Computed values

1. Sr₂ZnGe₂ (C2/m, no. 12): DFT-r2SCAN lightness (L*) 75, a* (CIELAB colour) 0.00, colour coordinate b* -7, chroma in the CIE L*a*b* colour space 7
2. La₃Ag₄Zn₄ (Immm, no. 71): DFT-r2SCAN lightness (L*) 84, a* (CIELAB colour) 0.00, colour coordinate b* 5, chroma in the CIE L*a*b* colour space 5